PtPd$_5$ (Pmmm)
functional: EAM (force field)
lowest ω$_{opt}$(Γ) (< 0 if imaginary): 60.55 cm⁻¹

1T-TaSe$_2$ (P$\bar{3}$m1), biaxial ε$_∥$ = -1.5%, (0001) plane
functional: PBE+D3(BJ)
lowest ω$_{opt}$(Γ) (< 0 if imaginary): 157.4 cm⁻¹

Al2PAs (R3m), +1.2% biaxial strain in the (0001) plane
functional: PBEsol
lowest ω$_{opt}$(Γ) (< 0 if imaginary): 86.36 cm⁻¹
relative permittivity ε$_r$ (electronic contribution, averaged over directions): 8.968

NiZnGa$_2$ (P$\bar{3}$m1), at p = 6 GPa
functional: PET-MAD-S 1.6 (machine-learned potential)
lowest ω$_{opt}$(Γ) (< 0 if imaginary): 132.4 cm⁻¹

LiO (P4$_2$/mmc), using the AgO cell parameters
functional: LDA
lowest ω$_{opt}$(Γ) (< 0 if imaginary): -127.8 cm⁻¹

TiNbN2 (P2/m)
functional: PET-OMat-S (machine-learned potential)
lowest ω$_{opt}$(Γ) (< 0 if imaginary): -85.00 cm⁻¹

Al$_3$NPAs (P3m1)
functional: MACE-MPA-0 (machine-learned potential)
lowest ω$_{opt}$(Γ) (< 0 if imaginary): 79.25 cm⁻¹

RhCuAl$_2$ (P4/mmm), biaxial ε$_∥$ = -2%, (001) plane
functional: PET-OMAD-S (machine-learned potential)
lowest ω$_{opt}$(Γ) (< 0 if imaginary): 133.1 cm⁻¹

antifluorite Mg$_2$Pb, using the Mg$_2$Sn cell parameters
functional: PBEsol
lowest ω$_{opt}$(Γ) (< 0 if imaginary): 185.7 cm⁻¹

CaCd$_2$AsBi (P3m1)
functional: PET-OMAD-S (machine-learned potential)
lowest ω$_{opt}$(Γ) (< 0 if imaginary): 46.90 cm⁻¹

α2-Ti$_3$Al, biaxial ε$_∥$ = -1.5%, (0001) plane
functional: EAM (force field)
lowest ω$_{opt}$(Γ) (< 0 if imaginary): 133.2 cm⁻¹

cubic Ba$_2$YTaO$_6$, uniaxial strain ∥ [110]: +2%, transverse dimensions constant
functional: PBE
lowest ω$_{opt}$(Γ) (< 0 if imaginary): -80.54 cm⁻¹
relative permittivity ε$_r$ (electronic contribution, averaged over directions): 4.601
polarization-averaged long-wavelength refractive index: 2.145

Zr2Ta3 (R-3m)
functional: PET-OMat-S (machine-learned potential)
lowest ω$_{opt}$(Γ) (< 0 if imaginary): 31.07 cm⁻¹

CaF2-type PtAl$_2$, biaxial ε$_∥$ = +1%, (001) plane
functional: MEAM (force field)
lowest ω$_{opt}$(Γ) (< 0 if imaginary): 337.6 cm⁻¹

Ba$_3$SeTe$_2$ (P$\bar{6}$m2)
functional: PBE
lowest ω$_{opt}$(Γ) (< 0 if imaginary): 38.68 cm⁻¹

CsAuAgCl$_3$ (Ama2)
functional: PBE
lowest ω$_{opt}$(Γ) (< 0 if imaginary): 16.08 cm⁻¹
relative permittivity ε$_r$ (electronic contribution, averaged over directions): 3.033

SnSi2Ge3 (Imm2), -1% uniaxial strain along [001]
functional: SevenNet-0 (machine-learned potential)
lowest ω$_{opt}$(Γ) (< 0 if imaginary): 66.01 cm⁻¹

Mg4SSeTe2 (R3m)
functional: MACE-MPA-0 (machine-learned potential)
lowest ω$_{opt}$(Γ) (< 0 if imaginary): 31.51 cm⁻¹

ordered Hf$_{0.75}$Zr$_{0.25}$O$_2$ (I$\bar{4}$2m)
functional: PBEsol
lowest ω$_{opt}$(Γ) (< 0 if imaginary): 69.58 cm⁻¹
relative permittivity ε$_r$ (electronic contribution, averaged over directions): 5.250
polarization-averaged long-wavelength refractive index: 2.291
refractive index difference n$_e$ − n$_o$: -0.110

Mg2ZnSSe2 (I-4m2)
functional: MACE-MPA-0 (machine-learned potential)
lowest ω$_{opt}$(Γ) (< 0 if imaginary): 67.18 cm⁻¹

ordered InAs$_{0.75}$P$_{0.25}$ (P$\bar{4}$3m), biaxial ε$_∥$ = +0.8%, (001) plane
functional: GFN1-xTB (tight binding)
lowest ω$_{opt}$(Γ) (< 0 if imaginary): 19.62 cm⁻¹

Zr$_2$N$_2$O (I4/mmm)
functional: r2SCAN
lowest ω$_{opt}$(Γ) (< 0 if imaginary): 168.2 cm⁻¹

ordered CdS$_{0.5}$Se$_{0.5}$ (P3m1), biaxial ε$_∥$ = +3%, (11$\bar{2}$0) plane
functional: PBE
lowest ω$_{opt}$(Γ) (< 0 if imaginary): 38.70 cm⁻¹

rutile MgF2 (P42/mnm), -1.5% biaxial strain in the (001) plane
functional: PBE
lowest ω$_{opt}$(Γ) (< 0 if imaginary): 81.11 cm⁻¹
relative permittivity ε$_r$ (electronic contribution, averaged over directions): 1.977
lab value: unstrained MgF2 (rutile, P42/mnm): electronic permittivity 1.91